Q: What does r2SCAN on HSE06 geometries give for a Si–Si defect pair (Si_{C}–Si_{C}) in 4H-silicon carbide (4H polytype, charge +1, spin 1/2, on the hexagonal site of C and the hexagonal site of C, about Cs symmetry, nucleus: Si with 3 C at 1.86 to 1.87 Å and 1 Si at 2.22 Å, 2.22 Å from the atom with the most spin, mean of 2 alike) (remark: the isotropic part lacks core polarization)?
A: The isotropic ²⁹Si hyperfine coupling a is -54.3 MHz and the axial ²⁹Si hyperfine coupling b (A∥ = a + 2b) is -15.2 MHz.